With HISS, we obtain for an As vacancy with added S near the interface of Al2O3 on As-terminated In0.5Ga0.5As(001) (1.1 Å into the In0.5Ga0.5As from interface 1, the upper As-terminated (001) face of In0.5Ga0.5As against Al2O3) (remark: one site in one model; not checked against measurements) a passivation reaction energy (negative if exothermic) exchanging atoms with orthorhombic S8 (Fermi level at mid-gap of In0.5Ga0.5As) of -2.66 eV and a passivation reaction energy (negative if exothermic) from H2S, releasing H2 (Fermi level at mid-gap of In0.5Ga0.5As) of -2.16 eV.